Computed values

- Zr5Ga2Sn (I4/mcm): r²SCAN computed Eg (with SOC) 0.00 eV
- BaPtSnSi2 (I4mm): r²SCAN computed Eg (with SOC) 0.00 eV
- LaPd6Sb3 (P1): r²SCAN computed Eg (with SOC) 0.00 eV
- In4SnTe3 (I4/mcm): HSE06 computed Eg (with SOC) 0.00 eV
- Ag4AuGa4 (I4/mmm): r²SCAN computed Eg (with SOC) 0.00 eV
- VNiRhPt (I-4m2): r²SCAN computed Eg (with SOC) 0.00 eV
- Ir2Pt (P-3m1): r²SCAN computed Eg (with SOC) 0.00 eV
- ScHfBi (I4/mmm): r²SCAN computed Eg (with SOC) 0.00 eV